{"formula": "uncovered TiN(100) compared with amorphous Al2O3 having an OH density of 7.2 nm⁻²", "case": "initial uptake of MoOCl4 after the inhibitor butanal (100 Pa; a full layer wherever it stays), under 10 Pa of precursor", "xc": "transition-state theory on r2SCAN+rVV10 (no better than guessing on published processes)", "remark": "this method missed its lab check on sticking probabilities; first steps on ideal surfaces, not a film's selectivity; one patch of a glass that a learned potential made; the limits are for a further step that takes 1 s or no time; the slab has a lower form; this approach missed its lab check on selectivity; uptake on Al2O3 is rough", "lower limit of log10(uptake rate on TiN(100) / uptake rate on Al2O3) at 250 °C": -7.4, "lower limit of log10(uptake rate on TiN(100) / uptake rate on Al2O3) at 400 °C": -10.0, "lower limit of log10(uptake rate on TiN(100) / uptake rate on Al2O3) at 550 °C": -11.6, "upper bound of the log10 uptake-rate ratio of TiN(100) to Al2O3 at 250 °C": 0.0, "upper bound of the log10 uptake-rate ratio of TiN(100) to Al2O3 at 400 °C": 0.0, "upper bound of the log10 uptake-rate ratio of TiN(100) to Al2O3 at 550 °C": 0.0}